Calculated properties

According to r²SCAN, Li2PdPtH6 (R-3) has an ωp of 5.30 eV, a root mean square (RMS) electron velocity on the Fermi surface of 9.34 ×10⁵ m/s, a resistivity–mean free path product (ρλ) of 16.4 ×10⁻¹⁶ Ω m², an ωp,min of 5.29 eV, a highest plasma frequency ωp in any direction of 5.31 eV and a resistivity–mean free path product along the best axis of 16.4 ×10⁻¹⁶ Ω m². At the r²SCAN level, RbKCuF6 (P312) shows an average QTAIM atomic volume of Rb of 28.0 Å³, an average QTAIM atomic volume of K of 19.6 Å³, an average QTAIM atomic volume of Cu of 6.4 Å³ and an average QTAIM atomic volume of F of 16.9 Å³. According to r²SCAN, Ti6Ni16Ge7 (Fm-3m) has a calculated energy band gap of 0.00 eV. According to r²SCAN, Pt2Cu3Au2 (C2/m) has a real part ε1 of the complex permittivity for 633 nm light of -11 and an imaginary relative permittivity (2nk) at 633 nm of 18. According to HSE06, TaVI6 (P-31m) has a calculated energy band gap of 0.77 eV. At the r²SCAN level, RhPt4Cu3 (I4/mmm) shows a bulk modulus of 230 GPa. At the r²SCAN level, YRh5Sb2 (Immm) shows an unscreened intraband plasma energy of 3.46 eV, a lowest unscreened intraband plasma energy over electric-field directions of 2.84 eV, a lowest plasmon energy ħω_pl of 14.75 eV, a Q_LSP (−ε′/ε″) at 633 nm of 0.16, a solar absorptance at zero transmittance of 39 % and a visible transmittance T_vis at a film thickness of 10 nm of 20 %. According to r2SCAN+rVV10, Rb2ThSnTe4 (P2/m) has an electron effective mass along b of 0.46 m_0, a me* along [101] of 0.73 m_0 and an electron effective mass at 6° from [10−1] of 12 m_0. At the r²SCAN level, CuAg8 (I4/mmm) shows an enthalpy of formation of 0.03 eV atom⁻¹. At the r²SCAN level, Ba4Pt3O9 (P1) shows an electron DOS effective mass of 2.4 m_0, a CB effective density of states at 300 K of 9.5e+19 cm^-3, an energy offset of the second conduction band from the first of 0.07 eV, a hole effective mass mp* of 13 m_0, a density of states effective mass of holes of 9.9 m_0 and an effective density of states for holes at T = 300 K of 7.8e+20 cm^-3. At the r2SCAN+rVV10 level, YbSc2Bi (Cmcm) shows a calculated band gap including spin-orbit coupling of 0.00 eV. At the r²SCAN level, NaBa4Am3O12 (Im-3m) shows an electron DOS effective mass of 18 m_0, a CB effective density of states at 300 K of 1.9e+21 cm^-3, a CB1–CB2 separation within the CBM spin channel of 0.00 eV, a hole effective mass mp* of 13 m_0, a density of states effective mass of holes of 15 m_0 and an effective density of states for holes at T = 300 K of 1.5e+21 cm^-3. According to r2SCAN+rVV10, RbLiPdCl6 (P312) has a number of electrons in occupied 4p states per Rb atom of 6.0, an occupied Rb 4p band center relative to the valence band maximum of -8.63 eV, a number of electrons in occupied 4d states per Pd atom of 8.2, an occupied Pd 4d band center relative to the valence band maximum of -3.39 eV, a number of electrons in occupied 3p states per Cl atom of 5.4 and an occupied Cl 3p band center relative to the valence band maximum of -1.38 eV. At the r2SCAN+rVV10 level, C11H15ClN2O2 (P2_1/m) shows an average Bader charge of C of 0.12 e, an average Bader charge of H of 0.07 e, an average Bader charge of O of -0.53 e, an average Bader charge of N of -0.51 e and an average Bader charge of Cl of -0.26 e. At the r²SCAN level, Na5Au3 (I4/mcm) shows a density of states at the Fermi energy of 0.29 per eV per atom. According to r²SCAN, Li2Mg2Rh2InGa (P-4m2) has an average Bader charge of Li of 0.84 e, an average Bader charge of Mg of 1.52 e, an average Bader charge of Rh of -2.01 e, an average Bader charge of In of -0.39 e and an average Bader charge of Ga of -0.31 e. According to r2SCAN+rVV10, InSb3 (Amm2) has a spectral reflectance R(λ) at 450 nm of 72 %, a spectral reflectance R(λ) at 550 nm of 71 %, a spectral reflectance R(λ) at 633 nm of 69 % and a spectral reflectance R(λ) at 650 nm of 68 %. At the r²SCAN level, CaZn2Al4 (Cmmm) shows a density of states at the Fermi energy of 0.29 per eV per atom. According to r²SCAN, Zr3CuS (Cmcm) has an unscreened intraband plasma energy of 2.73 eV, a lowest unscreened intraband plasma energy over electric-field directions of 2.16 eV, a lowest plasmon energy ħω_pl of 17.64 eV, a Q_LSP (−ε′/ε″) at 633 nm of 0.03, a solar absorptance at zero transmittance of 45 % and a visible transmittance T_vis at a film thickness of 10 nm of 27 %. According to r2SCAN+rVV10, Eu4As2O (I4/mmm) has a bulk modulus of 59 GPa. According to r2SCAN+U shifted to the HSE06 gap, MnInVF6 (C2) has a long-wavelength refractive index of 1.61, a high-frequency dielectric constant of 2.58, an optical constant n at 589 nm of 1.64, a zero-frequency electronic birefringence Δn(0) of 0.039, a Δn at 589 nm of 0.050 and a V-number of 23. According to HSE06, Rb2BaPuF8 (I-4m2) has a calculated energy band gap of 3.93 eV. According to r2SCAN+U shifted to the HSE06 gap, Rb2UI4Br2 (C2/m) has a long-wavelength refractive index of 1.89, a high-frequency dielectric constant of 3.59, an optical constant n at 589 nm of 1.97, a zero-frequency electronic birefringence Δn(0) of 0.063, a Δn at 589 nm of 0.087 and a threshold energy for direct absorption of 1 per micrometer of 2.73 eV. At the HSE06 level, Ag2(BF4)F2 (Pmc2_1) shows a calculated energy band gap of 0.07 eV.